DFT results

Within ωB97X-D3(BJ), gaseous Si(OMe)3(Me-amd) (name: (N,N'-dimethylacetamidinato)trimethoxysilane) is found to have a largest N–Si–O bond angle of 157 degrees, an O-Si-O bond angle (min.) of 106 degrees and a largest O–Si–O bond angle of 110 degrees.